Simulation summary

Crystal & Space group & Theory & Remark & Mixing energy relative to Ni4GeSi3 and Co4GeSi3 in the Pm structure [meV atom⁻¹] \\
\hline
CoNi3GeSi3 & Pm & PET-OMat-S (machine-learned potential) & doubtful: the cell and its end members may not have kept one structure & -12.02 \\